At the GGA-PBEsol level, hexagonal Ti$_{2}$TaCu$_{6}$ [P6/mmm] shows a density of states within about 0.2 eV of the Fermi level of 0.491 states/eV per atom, a shear modulus (Hill average) of 76.72 GPa, a Young's modulus (Hill average) of 199.9 GPa, an elastic constant C11 of 307.6 GPa, an elastic constant C12 of 120.3 GPa and an elastic constant C13 of 89.04 GPa.